Computed values

TiCu2Ga5 (I4/mmm, #139), under biaxial strain of -0.5% in the (001) plane by DFT-r2SCAN => near-Fermi-level density of states (DOS, window half-width ≈ 0.2 eV) 0.261 states/eV per atom, E(ε) − E(0) 0.345 meV atom⁻¹, average in-plane stress (tensile positive) -0.831 GPa
Ti5Cu4Al (P4/mmm, #123) by r²SCAN+rVV10 => near-Fermi-level density of states (DOS, window half-width ≈ 0.2 eV) 1.161 states/eV per atom
FeRhAu (P4/nmm, #129) by SCAN+rVV10 => near-Fermi-level density of states (DOS, window half-width ≈ 0.2 eV) 0.975 states/eV per atom, near-EF spin polarization -16.50 %, largest atomic spin magnetic moment 3.169 μB
Mg3Y4Fe2 (P2/m, #10) by MS-B86bl => near-Fermi-level density of states (DOS, window half-width ≈ 0.2 eV) 0.834 states/eV per atom, near-EF spin polarization -8.21 %, largest atomic spin magnetic moment 1.998 μB
rutile-type RuO2, under biaxial strain of +0.5% in the (110) plane by MS-B86bl => near-Fermi-level density of states (DOS, window half-width ≈ 0.2 eV) 0.492 states/eV per atom, E(ε) − E(0) 0.876 meV atom⁻¹, average in-plane stress (tensile positive) 3.184 GPa
Y2Pt3Pd3 (Pmmm, #47), (001) in-plane biaxial strain of +3%, no out-of-plane cell relaxation by DFT-PBEsol => near-Fermi-level density of states (DOS, window half-width ≈ 0.2 eV) 0.760 states/eV per atom, E(ε) − E(0) 29.77 meV atom⁻¹, average in-plane stress (tensile positive) 9.375 GPa
ordered Ta1.5Nb0.5WCo (Pmm2, #25), at the lattice parameters of Ta3NbW2Ru2 by optB88-vdW => near-Fermi-level density of states (DOS, window half-width ≈ 0.2 eV) 0.914 states/eV per atom, near-EF spin polarization 20.36 %, largest atomic spin magnetic moment 1.015 μB
CaMgCo4 (F-43m, #216) by r²SCAN+rVV10 => near-Fermi-level density of states (DOS, window half-width ≈ 0.2 eV) 0.765 states/eV per atom, near-EF spin polarization -71.85 %, largest atomic spin magnetic moment 1.710 μB
LaMnOTe2 (C2/m, #12) by v2-sregTM => near-Fermi-level density of states (DOS, window half-width ≈ 0.2 eV) 0.212 states/eV per atom, near-EF spin polarization 74.04 %, largest atomic spin magnetic moment 4.087 μB
cubic V3Si, under uniaxial strain of +1.5% in the [111] direction, other dimensions fixed by DFT (LDA) => near-Fermi-level density of states (DOS, window half-width ≈ 0.2 eV) 1.533 states/eV per atom
ordered Mg0.8Hg0.2Te (R-3m, #166), at a pressure of 4 GPa by DFT-r2SCAN => near-Fermi-level density of states (DOS, window half-width ≈ 0.2 eV) 0.147 states/eV per atom
Ni3CuSn3 (Cm, #8) by TM => near-Fermi-level density of states (DOS, window half-width ≈ 0.2 eV) 0.532 states/eV per atom
Hf2CAs (P6_3/mmc, #194), at the lattice parameters of Hf2CSb by DFT-HSE06 => near-Fermi-level density of states (DOS, window half-width ≈ 0.2 eV) 0.490 states/eV per atom, polycrystalline shear modulus in the Voigt-Reuss-Hill approximation 51.20 GPa, E_Hill 132.4 GPa, C11 178.5 GPa, C12 98.02 GPa, C13 75.78 GPa
LaPd2Al2 (P4/nmm, #129), under biaxial strain of +1.5% in the (001) plane by DFT-HSE06 (remark: doubtful) => near-Fermi-level density of states (DOS, window half-width ≈ 0.2 eV) 0.471 states/eV per atom
TiWS3Se (R3m, #160) by DFT (LDA) => near-Fermi-level density of states (DOS, window half-width ≈ 0.2 eV) 0.371 states/eV per atom
V5Co (Cmmm, #65) by OFR2 => near-Fermi-level density of states (DOS, window half-width ≈ 0.2 eV) 0.918 states/eV per atom